Simulation summary

Within r2SCAN+rVV10, the reaction MoCl4* → MoCl3* + Cl* (further dissociation; following MoCl5 → MoCl4* + Cl*; the grafted Mo is bonded to three Rh of the surface) on Rh(111) surface, no adsorbates or surface termination groups (0.99 nm² cell) (remark: r2SCAN+rVV10's magnetism here may be an artefact) is found to have a TS bond length of the Mo–Cl bond that is cleaved of 3.02 Å and a lower limit of the transition-state imaginary frequency of 94 1/cm.